Calculated properties

Compound; Space group; Case; Functional; Remark; Result
an O vacancy with 2 N in place of 2 O beside it near the interface of amorphous HfO2 on amorphous In3GaZn2O8; -; 0.1 Å into the amorphous HfO2 from interface 1; HISS; "one site in one model; the defect moves or rebonds away from this site; an unsure charge correction; the same calculation in HSE06 missed its lab check"; transition level above valence band of amorphous In3GaZn2O8 (+4/+3) 1.78 eV
amorphous form of In2O3; -; In atom (bonded to 6 O at 2.07 to 2.47 Å), defect-free, melt-quenched sample 4; LAK on r²SCAN geometries; "such values missed their lab check, which had only other elements; a learned potential made the glass"; quadrupole coupling C_Q of ¹¹⁵In -294 MHz
gaseous SbOCl3; -; name: trichlorooxoantimony; ωB97M-V without VV10//ωB97X-D3(BJ); -; dipole moment 2.63 D
Cu; Fm-3m, #225; Cl–vacancy complex, chlorine uptake from HCl with H2 evolution, at a site bordered by 12 Cu, counting the cost of creating the vacancy; r2SCAN meta-GGA; not checked against measurements; "solution energy (without zero-point energy) 2.63 eV; solution energy (with zero-point energy) 2.60 eV"
gas-phase electron–ReO3Cl collision process yielding the ReO2Cl⁺ fragment ion, a neutral O atom and 2 free electrons; -; -; CCSD(T)//ωB97X-D3(BJ); "not checked against measurements; some of this molecule's thresholds have a large triples correction"; thermochemical threshold energy at 0 K 15.70 eV
pair of neutral Be and Cd atoms in vacuum; -; lowest state found, referenced to the free atoms; scalar-relativistic ωB97M-V; not checked against measurements; interaction energy (2.6 Å apart) 0.113 eV
SiN(C(CH3)(NCH3))(CH3)* → Me-amd* + Si* on Ni(111); -; Me-amd: N,N'-dimethylacetamidinate; RPBE//rev-vdW-DF2; -; activation barrier from the adsorbed reactant 0.80 eV
Ta(CH3O)5 + BH3 → TaH(CH3O)4 + BH2OCH3 (gas-phase ligand exchange); -; -; ωB97X-D3(BJ); -; "reaction entropy at 298 K and 1 bar 18.4 J/(mol K); zero-point contribution to the reaction enthalpy 7.7 kJ/mol"
monoclinic β polymorph of Ga2O3 (C2/m) with Ga-site Hf doping (site fraction 4.17%, dopant density 1.6×10²¹/cm³); -; ordered neutral dopants, site CN = 6 (O neighbors), undoped-host lattice (r2SCAN), site sym. m, w/o SOC; r2SCAN meta-GGA; not checked against measurements; "mean energy of the Hf d level in the conduction band (above the valence band edge) 5.89 eV; bottom of the Hf d level in the conduction band (above the valence band edge) 5.26 eV; top of the Hf d level in the conduction band (above the valence band edge) 6.23 eV; filling of the Hf d level in the conduction band 0.0 %; share on Hf of the Hf d level in the conduction band 54 %"
pair of neutral V and Se atoms in vacuum; -; lowest electronic state found, positive when Se carries the partial positive charge; scalar-relativistic r²SCAN; -; "dipole moment (0.25 Å apart) 1.41 D; dipole moment (0.3 Å apart) 1.57 D; dipole moment (0.35 Å apart) 1.49 D; dipole moment (0.4 Å apart) -0.90 D; dipole moment (0.45 Å apart) -0.91 D; dipole moment (0.5 Å apart) -0.65 D"
gaseous TiCl(OEt); -; name: chloro(ethoxo)titanium; binary-encounter-Bethe (BEB) theory on Hartree-Fock orbitals with an ωB97M-V threshold; "not checked against measurements; Hartree-Fock's electronic state may differ from DFT's"; "electron-impact ionization rate coefficient (Maxwellian electrons, kT = 2 eV) 4.1e-16 m³/s; electron-impact ionization rate coefficient (Maxwellian electrons, kT = 3 eV) 2.9e-15 m³/s; electron-impact ionization rate coefficient (Maxwellian electrons, kT = 5 eV) 1.8e-14 m³/s; electron-impact ionization rate coefficient (Maxwellian electrons, kT = 10 eV) 9.2e-14 m³/s"
Ti on W's site beside O on Se's site in free-standing monolayer 2H-WSe2; -; -; dielectric-dependent range-separated hybrid r²SCAN; "depends on the cell's size; such values missed their lab check"; "transition level above valence band (+1/0) 0.14 eV; transition level below conduction band (+1/0) 2.44 eV; transition level relative to the vacuum level (+1/0) -5.63 eV"
pair of neutral Rb and Xe atoms in vacuum; -; vs. Ecm, classical scattering on the repulsive part of V(r), lowest state found; scalar-relativistic Hartree-Fock; not checked against measurements; "momentum-transfer cross section (at 100 eV) 6.38 Å²; momentum-transfer cross section (at 300 eV) 3.66 Å²; momentum-transfer cross section (at 1000 eV) 1.91 Å²; momentum-transfer cross section (at 3000 eV) 0.995 Å²"
Pt; Fm-3m, #225; unsupported (110) film with a thickness of 0.69 nm, made, number of atomic layers N = 5; GGA-PBEsol; -; density of states at the Fermi level 2.25 states/(eV atom)
bare Co(0001) substrate; -; ordered monolayer of the sulfonic acid C4H10O3S (R-SO3H → RSO3* + ½ H2, R = butyl), molecular coverage 3.17 nm⁻², 1 per periodic cell; rev-vdW-DF2; "this kind of calculation missed its lab check; such tilts were far too large"; tilt of the tails from the surface normal 81 degrees
aqueous cleavage of the Sn-O bond of Sn(CH3)(OH)2-OSn(OH)2CH3 (a cluster model of a tin-oxo resist) by two HF; -; pathway with the new ligand coordinating to the metal first, 3 additional explicit waters, preformed etchant complex at 1 mol/L; ωB97M-V/SMD//B3LYP-D4; "this method missed its lab check; no saddle was found, so a constrained structure stands in for it; includes the metal's uptake of water; the metal may hold too few waters; forms with a further bridge, which can be much lower, were left out"; Gibbs energy of the third transition state relative to the separated reactants (Sn-F forms, 25 °C) -20.1 kJ/mol
amorphous form of InGaZnO4; -; "O atom (bonded to 1 In, 1 Ga and 1 Zn; 3.06 Å from the defect) at interstitial H (charge -1; as H on metal; nearest metals Zn at 1.7 Å, Zn at 1.7 Å, Ga at 2.8 Å, Zn at 3.4 Å and Ga at 3.5 Å)"; r2SCAN meta-GGA; "such values missed their lab check; a learned potential made the glass; usually not the lowest form at this charge; includes a lasting rearrangement of the glass"; "quadrupole coupling C_Q of ¹⁷O 5.59 MHz; field-gradient asymmetry η 0.40"
non-crystalline In–Ga–Zn oxide with [In]:[Ga]:[Zn] = 4:1:1; -; "O atom (bonded to 3 In; 2.59 Å from the defect) at an O vacancy (charge +2; the missing O was bonded to 3 In and 1 Ga; nearest metals In at 2.2 Å, In at 2.4 Å, Ga at 2.6 Å, In at 2.8 Å and In at 3.8 Å)"; r2SCAN meta-GGA; "not checked against measurements; a learned potential made the glass; without the cell's charged background, about 0.2 eV higher per unit of positive charge; with the core hole its sign may differ"; "initial-state O 1s binding-energy shift (relative to its element's mean in the defect-free film) -0.66 eV; initial-state O 1s binding-energy shift (relative to the same atom without the defect) 0.23 eV"
amorphous SiO2 with 4.1×10¹⁴ OH/cm²; -; "reaction O-H* + HfCp(NMe2)3 → O-Hf(C5H5)(NMe2)2* + HNMe2 (HfCp(NMe2)3 = (cyclopentadienyl)tris(dimethylamido)hafnium) at a full inhibitor layer of pivalic acid (bound by tBuCOOH + OH* → C5H9O2* + H2O; 2.8 per nm²), less one molecule per cell,, supercell area of 1.45 nm²"; r²SCAN+rVV10; "not checked against measurements; an unconfirmed saddle; one patch of a glass that a learned potential made; the slab has a lower form"; "transition-state energy (relative to the separated reactants) -0.26 eV; activation barrier (from the adsorbed state) 0.75 eV; shift of the transition-state energy by the inhibitor (inhibited less uninhibited surface, each at its best site) 1.33 eV"
atomic I adsorbed on Si-terminated hexagonal MoSi2(10-11); -; -; detailed balance with unit sticking on RPBE//rev-vdW-DF2; "the same calculation in rev-vdW-DF2 missed its lab check on binding energies; the surface itself rearranges"; "log10 of the desorption rate constant in s⁻¹ (200 °C) -7.1; log10 of the desorption rate constant in s⁻¹ (300 °C) -3.4; log10 of the desorption rate constant in s⁻¹ (400 °C) -0.8"
a free-standing (-101) film of 8 cation layers cut from monoclinic (P21/c) Hf0.5Zr0.5O2; -; Hf and Zr in alternate planes, with 1 × (O added as a peroxide) on each face per 35 Å² cell; r²SCAN+rVV10; not checked against measurements; "effective coordination number in cation layer 1 (counted from the face with the higher vacuum level) 5.6; effective coordination number in cation layer 2 (counted from the face with the higher vacuum level) 6.8; effective coordination number in cation layer 3 (counted from the face with the higher vacuum level) 6.7; effective coordination number in cation layer 4 (counted from the face with the higher vacuum level) 6.7; effective coordination number in cation layer 5 (counted from the face with the higher vacuum level) 6.7; effective coordination number in cation layer 6 (counted from the face with the higher vacuum level) 6.7"
bare Ru(0001) following hydrogen adsorption, 5.3 × 10¹⁴ cm⁻² H added; -; reaction 1/2 H2(g) → H(surface), cell area 0.76 nm²; RPBE//r²SCAN+rVV10; r2SCAN+rVV10 missed its lab check; "mean reaction energy (from zero up to this coverage) -0.45 eV; mean reaction energy (from 4.0 per nm² up to this coverage) -0.42 eV"
gaseous Rh(allyl)(CO)3⁺; -; doublet, cation of: (allyl)tricarbonylrhodium; ωB97X-D3(BJ); -; zero-point energy 2.617 eV
polar orthorhombic Pca2₁ HfO2 with Y on an Hf site paired with a vacant O site at the 180° domain wall on (100); -; defect complex of charge +1 at (0, 0, 0) and (0.25, -0.25, 0.25) in the paraelectric parent cell, 3-coordinated O site, one per 51 Å² of wall, tetragonal pattern unreversed, polar layers unshifted, oxygen staying within its cation tetrahedron as the wall advances; LDA on r²SCAN+rVV10 geometries; "not checked against measurements; the defect changes its form as the wall passes; a layer can be half reversed, so the wall's places are only nominal; the wall slides freely from some places; the fixed cell favours places midway through a step; depends on the cell's width; uncorrected for its images' field, which can attract the wall"; "highest overall climb for the wall to pass the defect (easier direction) 0.803 eV; highest overall climb for the wall to pass the defect (harder direction) 0.964 eV"
interstitial H near SiO2 on Si-strained Si0.75Ge0.25(110); -; depth 8.5 Å in Si0.75Ge0.25 (interface 2), 2-fold Si coordination for q = +1, 1-fold for q = -1; HISS; "one site in one model; the same calculation in HSE06 missed its lab check"; transition level above valence band of Si0.75Ge0.25 (+1/-1) 0.73 eV
an isolated pair of neutral Ga atoms; -; lowest electronic state found; scalar-relativistic r²SCAN; -; "highest occupied orbital energy (0.6 Å apart) -7.43 eV; highest occupied orbital energy (0.7 Å apart) -7.36 eV; highest occupied orbital energy (0.8 Å apart) -7.55 eV; highest occupied orbital energy (0.9 Å apart) -5.84 eV; highest occupied orbital energy (1 Å apart) -5.42 eV; highest occupied orbital energy (1.1 Å apart) -5.71 eV"
reaction SiH3N(CH3)2(a) → SiH2N(CH3)2(a) + H(a) on IrSi(011), Si termination, b < a < c axis convention; -; -; rev-vdW-DF2; "it probably has a faster way to split; the saddle is mainly another motion than the bond's breaking"; "Si-H distance in the transition state (breaking bond) 1.53 Å; magnitude of the transition state's imaginary frequency (rigid slab) 38 cm-1; net Bader charge on the adsorbate in the transition state -0.05 e; zero-point correction to the forward barrier -0.02 eV"
the gas-phase reaction Ru(iPr-amd)2(CO)2 + NH3 → Ru(NH2)(iPr-amd)(CO)2 + HiPr-amd; -; iPr-amd: N,N'-diisopropylacetamidinato; ωB97M-V//PBE0-D3(BJ); not checked against measurements; "reaction enthalpy at 298 K 141.7 kJ/mol; Gibbs energy of reaction at 298 K and 1 bar 118 kJ/mol; Gibbs energy of reaction at 500 K and 1 bar 100 kJ/mol; Gibbs energy of reaction at 700 K and 1 bar 83 kJ/mol"
oxidative addition reaction RhCl(PF3)2 + CH3CH2I → Rh(C2H5)ClI(PF3)2 in the gas phase; -; -; PBE0-D3(BJ)//ωB97X-D3(BJ); "the same calculation in ωB97M-V missed its lab check on activation energies; backside and radical paths weren't searched"; activation enthalpy at 298 K (from separated reactants, singlet path) -7.5 kJ/mol
one Pb atom on suspended single-layer 1H-TaS2 with two vertically aligned S vacancies, one per face; -; at the energy maximum along the penetration reaction coordinate; rev-vdW-DF2; -; "distance from the sheet's mid-plane 0.05 Å; Bader charge of Pb 0.04 e; Hirshfeld moment of Pb 0.00 μB; net spin moment 0 μB; shortest Pb-Ta distance 2.76 Å; deformation energy of the sheet 2.72 eV"
4H-SiC (P63mc) with Ge on 0.781% of the C sites (3.8×10²⁰ cm⁻³); -; periodic array of neutral dopants, site beside 4 Si (quasi-cubic), at the undoped r2SCAN lattice, site symmetry 3m, no spin-orbit coupling; r2SCAN meta-GGA; "not checked against measurements; another form is close in energy, and other methods may prefer it; the valence band edge is ill-defined"; "shift on doping of the lowest level into which the valence band edge splits -0.069 eV; spectral weight of the lowest level into which the valence band edge splits 75 %; shift on doping of the second-lowest level into which the valence band edge splits 0.417 eV; spectral weight of the second-lowest level into which the valence band edge splits 20 %"
wurtzite ZnO with gallium substituted on 4.17% of cation sites and a compensating cation-vacancy concentration of 2.08% of cation sites; -; σ = 0, single SQS configuration, Zn45Ga2O48; r2SCAN meta-GGA; not checked against measurements; "static permittivity perpendicular to c (at fixed strain) 8.81; static permittivity along c (at fixed strain) 10.34"